Computed values

Crystal & Space group & Case & Method & Remark & Result \\
\hline
wurtzite GaN & P63mc & Cr on Ga's site, charge 0, spin 3/2, about C1 symmetry, nucleus: Ga with 4 N at 1.94 to 1.96 Å, 3.21 Å from the atom with the most spin & HSE06 & - & ⁶⁹Ga quadrupolar coupling constant C$_{Q}$ -3.19 MHz; η$_{Q}$ 0.83; ∫(ρ↑ − ρ↓) dV over the atom's Voronoi cell 0.007 electrons; integrated s spin density inside the atomic PAW sphere 0.003 electrons; spin-up minus spin-down p occupation in the atom's PAW sphere 0.004 electrons; integrated d spin density inside the atomic PAW sphere 0.001 electrons \\
gaseous (CH2SiH2)3 & - & name: 1,3,5-trisilacyclohexane & binary-encounter-Bethe (BEB) theory on Hartree-Fock orbitals with an ωB97M-V threshold & not checked against measurements & peak position of the electron-impact ionization cross section 66 eV \\
the reaction SiFI2* → SiFI* + I* on Si-terminated C54-TiSi2(111) & - & - & optB88-vdW//rev-vdW-DF2 & not checked against measurements & reaction energy with each species adsorbed separately -0.09 eV \\
Ti–N bond cleavage in TiF$_{3}$-NH$_{2}$ (a cluster model of the oxidized titanium nitride surface) by F⁻ in aqueous solution & - & 3 additional explicit H₂O, etchant at 1 mol L⁻¹, path starting with binding of the new group at the metal center & ωB97M-V/SMD//B3LYP-D4 & this method missed its lab check; includes the metal's uptake of water; the metal may hold too few waters & G(reactant complex) − G(separated reactants) at 25 °C -83.8 kJ/mol; activation free energy from the separated reactants to the first transition state (Ti–F bond formation) at 25 °C -59.1 kJ/mol; Gibbs free energy of the intermediate (bond intact, new non-water ligand on the metal) relative to the separated reactants at 25 °C -128.2 kJ/mol; ΔG‡(TS2) with respect to the separated reactants for Ti–N bond scission at 25 °C -86.7 kJ/mol; Gibbs free energy change from the separated reactants to the product complex at 25 °C -121.7 kJ/mol \\
Cl atom loss from gaseous CH$_{2}$ClBr to form CH$_{2}$Br & - & - & PBE0-D3(BJ)//ωB97X-D3(BJ) & not checked against measurements & bond cleavage energy at 0 K 3.34 eV \\
non-crystalline InGaZnO$_{4}$ formed by cooling at 3 kelvin per picosecond & - & In atom (with a share of the trapped electrons; neighbours O at 2.06, 2.21, 2.41 and 2.42 Å; nearest metal In at 2.85 Å; 2.13 Å from the defect) at an O vacancy holding one H (charge -1; as H on metal; the missing O was bonded to 2 In, 1 Ga and 1 Zn; nearest metals In at 1.3 Å, In at 2.1 Å, Ga at 2.3 Å, Zn at 2.7 Å and Ga at 3.4 Å) & LAK ΔSCF on r2SCAN geometries & not checked against measurements; a learned potential made the glass; metals trap two of the electrons, and in HSE06 such forms are almost never as stable as charge +1; without the cell's charged background, about 0.2 eV higher per unit of positive charge & In 3d core-level binding energy shift relative to the In average in the defect-free film -0.28 eV \\
m-ZrO$_{2}$ & - & Nb replacing Zr, most stable geometry for each charge state & HSE06 & the supercell may bias an open shell's anisotropy; not checked against measurements & P$_{min}$ (q = 0), lowest principal value of the elastic dipole tensor P$_{ij}$ (P > 0 for expansion) -5.1 eV; P$_{2}$ (q = 0), elastic dipole tensor eigenvalue with P$_{1}$ ≤ P$_{2}$ ≤ P$_{3}$ (positive for expansion) -2.6 eV; highest principal component of the elastic dipole tensor, P$_{max}$ (charge state 0, positive for expansion of the host) -1.2 eV \\
intermetallic Pt$_{5}$Al$_{3}$ & Pbam & - & RPBE//rev-vdW-DF2 & not checked against measurements & harmonic formation free energy at 200 °C -0.892 eV/atom; harmonic formation free energy at 300 °C -0.891 eV/atom; harmonic formation free energy at 400 °C -0.891 eV/atom \\
*Ni(CH$_{2}$CHCH$_{2}$)$_{2}$ → *Ni(CH$_{2}$CHCH$_{2}$)(CH$_{2}$CHCH) + *H over Ni(111) & - & - & r2SCAN+rVV10//rev-vdW-DF2 & the same calculation in rev-vdW-DF2 missed its lab check; it probably has a faster way to split & activation energy from the adsorbed reactant 0.54 eV; transition-state energy referenced to the vapor-phase reactant -1.81 eV \\
Cu & Fm-3m & Ag-Cl pair (Ag on Cu's site and Cl on Cu's site), 108-site supercell, 4.34 Å apart, on lattice sites 4.37 Å apart, sharing 2 host neighbours & r2SCAN & - & minimum Cl-Cu distance 2.56 Å; Cl off-site displacement 0.05 Å \\
hydrogenated amorphous silicon carbonitride (SiCN:H) with 39% H (modelled as Si36N22C28H54) & - & reaction Si-CH3 + H2S → Si-SH + CH4 of one molecule with one Si-CH3 bond, at one 1.87 Å bond picked for a low transition state, with the attacked Si bonded to 1 N and 3 C, and the leaving C to 3 H and 1 Si at angles of 111°, 111° and 112° to the bond & r2SCAN+rVV10 & this method missed its lab check on reaction energies; the glass is a bond-switching model & Δ$_{r}$G at 25 °C and gas partial pressures of 1 bar each, with the by-product released as a gas -0.75 eV; Δ$_{r}$G at 400 °C and gas partial pressures of 1 bar each, with the by-product released as a gas -0.69 eV; Δ$_{r}$G at 900 °C and gas partial pressures of 1 bar each, with the by-product released as a gas -0.60 eV \\
4H-SiC & - & Ti replacing Si next to a Si monovacancy, 4H polytype, charge -3, spin 1/2, on the hexagonal site of Si and the quasi-cubic site of Si, about C1 symmetry, nucleus: Si with 4 C at 1.83 to 1.91 Å, 1.83 Å from the atom with the most spin, the lower in isotropic coupling's size of 2 such & r2SCAN on HSE06 geometries & - & ∫(ρ↑ − ρ↓) dV over the atom's Voronoi cell 0.007 electrons \\
gaseous BF2(NH3)⁻ & - & in loosely held pieces, anion of: amminedifluoroboron & ωB97M-V//ωB97X-D3(BJ) & - & spin multiplicity of the ground state 1 \\
zinc-blende InP & F$\bar{4}$3m & P interstitial, charge +2, spin 1/2, about C3v symmetry, nucleus: P with 4 In at 2.50 to 2.57 Å, 4.93 Å from the atom with the most spin, mean of 3 alike & PBEsol on HSE06 geometries & this charge is never the stable one & ∫(ρ↑ − ρ↓) dV over the atom's Voronoi cell 0.011 electrons \\
RP-type layered perovskite Sr$_{2}$HfO$_{4}$ & - & stress-free, space group P42/ncm, the ideal Ruddlesden-Popper cell's axes a ≤ b, single domain at 0 K and fixed strain & LDA & not checked against measurements & dielectric constant along b between fields of ±1 MV/cm 22.3; field-induced polarization along b at 1 MV/cm 1.88 μC/cm²; ESD at 1 MV/cm along b 0.94 J/cm³ \\
the reaction Al(C2H5)I* → AlI* + C2H5* on Al-terminated Al3Ti(110) & - & - & harmonic transition-state theory on optB88-vdW//rev-vdW-DF2 & the same calculation in rev-vdW-DF2 missed its lab check on barriers & log10 of the rate constant of the forward reaction in s⁻¹ at 200 °C 7.7; log10 of the rate constant of the forward reaction in s⁻¹ at 300 °C 8.5; log10 of the rate constant of the forward reaction in s⁻¹ at 400 °C 9.0; log10 of the reverse reaction rate per site in s⁻¹ at unit coverages and 300 °C 12.3 \\
polar orthorhombic (Pca21) Hf$_{0.5}$Zr$_{0.5}$O$_{2}$ with Sc on 12.5% of the cation sites and compensating vacancies on 3.12% of the O sites & - & biaxially strained (-2%) (001) film, one Hf$_{14}$Zr$_{14}$Sc$_{4}$O$_{62}$ special quasi-random supercell, monodomain state, direction 1 the long axis and direction 3 the polar axis, with P measured from fluorite & r2SCAN & not checked against measurements; the polar phase is strongly distorted & elastic stiffness C$_{44}$ 69 GPa; elastic stiffness C$_{55}$ 60 GPa; elastic stiffness C$_{66}$ 104 GPa \\
polar orthorhombic (Pca21) Hf$_{0.5}$Zr$_{0.5}$O$_{2}$ with Y on 6.25% of the cation sites and compensating vacancies on 1.56% of the O sites & - & film orientation (111), +1% biaxial strain, single quasi-random Hf$_{15}$Zr$_{15}$Y$_{2}$O$_{63}$ supercell, lowest unconstrained path located for switching 32 formula units & PBEsol & not checked against measurements & ferroelectric switching barrier 31.1 meV per formula unit \\
gas-phase dissociative electron attachment e⁻ + SiH(OMe)2 → SiH(OMe) + OCH3⁻ & - & - & ωB97M-V//ωB97X-D3(BJ) & not checked against measurements & thermochemical threshold E$_{th}$(0 K) 1.68 eV \\
bilayer of α-In2Se3-type Ga2S3 (fourfold side down) on α-In2Se3-type Ga2S3 (fourfold side up) in AcBbA AcCbA stacking & - & stacking listed bottom to top, anions in uppercase & LDA & not checked against measurements & energy relative to AcBbA BaAcB stacking 54.47 meV per unit cell; van der Waals gap (distance between facing atomic planes) 3.764 Å \\
dissociative ionization of gas-phase YCl$_{2}$I by electron impact to give YClI⁺ + Cl + 2e⁻ & - & - & r2SCAN-D4//ωB97X-D3(BJ) & not checked against measurements & thermochemical threshold E$_{th}$(0 K) 11.80 eV \\
Pca2_1 Hf$_{0.5}$Zr$_{0.5}$O$_{2}$:Y with 6.25% Y on the cation sublattice and 1.56% compensating plus 1.56% uncompensated V_O on the O sublattice & - & stress-free, Hf$_{15}$Zr$_{15}$Y$_{2}$O$_{62}$ SQS supercell, one configuration & LDA & not checked against measurements & theoretical energy band gap (counting any defect levels) 1.06 eV \\
tungsten solute at the Σ11[1$\bar{1}$0](113) symmetrical tilt grain boundary in face-centered cubic rhodium & - & 1 solute atom per 0.84 nm² & PBEsol & only its sign in r2SCAN was checked against measurements & Rice-Wang change in work of separation per solute atom, solute at its most stable site on either fracture surface (negative if embrittling) -0.07 eV \\
aqueous cleavage of the Si-O bond of Si(OSi(OH)3)F2-OSi(OH)3 (a cluster model of SiO2) by F⁻ & - & associative pathway, 3 additional explicit waters, etchant concentration 1 mol/L & ωB97M-V/SMD//B3LYP-D4 & this method missed its lab check & electronic energy ΔE of the third reaction intermediate (adduct) measured from the separated reactants -60.1 kJ/mol; relative electronic energy of the H-transfer transition state TS4 (separated reactants as zero) -60.5 kJ/mol; electronic energy of INT4 (adduct) relative to the separated reactants -66.6 kJ/mol; ΔE$_{elec}$ of the adduct Int5 relative to infinitely separated reactants -72.4 kJ/mol; electronic energy of the fifth transition state (Si–O bond breaking) relative to the isolated reactants -70.4 kJ/mol; E$_{el}$(product complex) − E$_{el}$(separated reactants) -99.1 kJ/mol \\